First-principles data

compound & symmetry & case & method & remark & work function φ [eV] \\
\hline
(100) monoclinic TiV$_6$Mn$_2$ surface & C2/m, no. 12 & 8.8 Å thick film & DFT-HSE06 & - & 3.92 \\
(010) monoclinic Sc$_3$AsSe$_2$ surface & C2/m, no. 12 & 17.2 Å thick film & vdW-DF2 & - & 3.88 \\
IrCo2Al4 & R-3m & (0001) surface, 6.5 Å film & DFT-PBEsol & - & 4.43 \\
(10-10) MgZn2-type ScTc$_2$ surface & - & 13.5 Å thick film & GAM & - & 3.50 \\
(10-10) trigonal La$_3$Te$_2$S surface & P-3m1, no. 164 & 11.2 Å thick film & HSE12s & - & 3.22 \\
CuZn3Ga & Cmcm & (100) surface, 8.6 Å film & DFT-r2SCAN & - & 4.62 \\
(001) orthorhombic TiNiAl$_2$ surface & Cmcm, no. 63 & 9.4 Å thick film & r²SCAN+rVV10 & - & 4.09 \\
Ba$_2$PtPd & - & (100)-oriented slab, thickness ≈ 11 Å, indices referred to the ordered cell & DFT-PBEsol & - & 2.62 \\
(010) monoclinic Co$_7$Ga$_3$ surface & C2/m, no. 12 & 4.0 Å thick film & DFT-r2SCAN & - & 4.64 \\
(110) tetragonal RuZn$_4$ surface & I4/m, no. 87 & 17.7 Å thick film & HISS & - & 3.41 \\
TiAg$_2$Al & - & (110)-oriented slab, thickness ≈ 8 Å, Nb substituted for the outermost Ti & vdW-DF-C09 & - & 4.28 \\
Sc$_6$SiSe$_5$ & - & (010)-oriented slab, roughly 12 Å in thickness, a {110} face of the cubic parent, outermost scandium substituted with iron & DFT-HSE06 & - & 4.55 \\
PtNiAl2 & - & (110) film, about 8 Å thick & DFT-PBEsol & - & 4.85 \\
(110) cubic TiPdCuIn surface & F-43m, no. 216 & 6.7 Å thick film & DFT (LDA) & - & 4.47 \\
ZrTi$_2$Sn$_2$Se$_{10}$ & - & neutral Sn-site vacancy in a sheet, supercell of 30 atoms & DFT-HSE06 & doubtful & 6.08 \\
(10-10) hexagonal Sc$_6$ZnTe$_2$ surface & P-62m, no. 189 & 20.0 Å thick film & DFT-r2SCAN & - & 3.46 \\